DFT results

HSE06 on r2SCAN geometries run on InGaZnO₄ (amorphous, low density, 5.24 g/cm³), O atom (neighbours Ga at 1.83 Å (which has 4 O), Ga at 1.86 Å (3 O), In at 2.22 Å (6 O); 3.11 Å from the defect) at an O vacancy (charge +1; the missing O was bonded to 2 In and 1 Ga; nearest metals In at 2.4 Å, In at 2.5 Å, Ga at 3.1 Å, Ga at 3.1 Å and In at 3.5 Å) (remark: a learned potential made the glass; this form is never the stable one in HSE06) finished: s-projected atomic spin population (PAW sphere) = 0.007 electrons, p component of the local spin magnetization in the PAW sphere = 0.055 electrons